First-principles data

Formula  Space group  System  Method  Result
Hf₃ScTi₄Si₈  Pm  +0.8% (001) biaxial strain  DFT (PBEsol)  largest Hf–ligand distance in the first coordination shell 2.886 Å; lattice strain Δd/d0 of the (001) planes -0.423 %
Au2ClBr  I41md  -1.2% biaxial strain in the (001) plane  DFT (PBE)  volume per atom 29.8 Å³/atom